First-principles data

Within ωB97M-V//ωB97X-D3(BJ), the unimolecular decomposition of RuCl2(CO)4(g) to RuCl(CO)4(g) and Cl(g) (remark: not checked against measurements) is found to have a ΔE$_{diss}$(0 K) of 3.20 eV.